First-principles data

With DFT-PBEsol, we obtain for a neutral Au-on-Cd antisite in AuCdSn2 in P-3m1 (36-atom cell) a density of states within about 0.4 eV of the Fermi level of 0.371 states/eV per atom. With DFT-PBE, we obtain for the neutral Hf vacancy (V_Hf) in ordered Hf0.5Zr0.5C in R-3m (28-atom host supercell) a density of states within about 0.4 eV of the Fermi level of 0.298 states/eV per atom. Calculations on the neutral vanadium vacancy (Vac_V) in cubic VC (32-atom host supercell) with rev-vdW-DF2 yield a density of states within about 0.4 eV of the Fermi level of 0.504 states/eV per atom. Calculations on the Cd-Ni-Zn compound Cd2Ni5Zn5 in P-3m1 with RPBE yield a density of states within about 0.4 eV of the Fermi level of 0.698 states/eV per atom.